PET-MAD (a learned potential) predicts that Si hopping along Si⁰-Si³⁺-O at a Si(001)/SiO2 interface, model A (entry 1: Si-Si 2.39 Å, Si-O-Si 118°) has a defect formation energy relative to the atom in c-Si of 3.55 eV and a diffusion barrier of 1.15 eV.